DFT results

According to PBEsol at r2SCAN's lattice, the B–Be complex (BAl–BeAl) in wurtzite AlN (P63mc, No. 186) (C1 geometry, q = -1) has a mean separation of the defect's boron atom from 2 neighbouring nitrogen atoms of 1.641 Å and a mean separation of the defect's beryllium atom from 2 neighbouring nitrogen atoms of 1.792 Å.